Simulation summary

crystal & symmetry & method & atomic volume [Å3/atom] \\
\hline
ordered Ba$_{0.25}$Sr$_{0.75}$O & Pm$\bar{3}$m & optB88-vdW & 19 \\